{"formula": "Ba1 Be1 F1 O4 P1", "sg": "Cc, No. 9", "xc": "HSE", "calculated band gap [eV]": 8.24}
{"formula": "Al31 O48 Pd1", "sg": "R3, No. 146", "xc": "r²SCAN", "remark": "the magnetic order is undecided", "largest atomic moment [μB]": 0.56, "magnetisation [T]": 0.02, "lead of parallel spins over the best other order [meV per magnetic atom]": 0.0}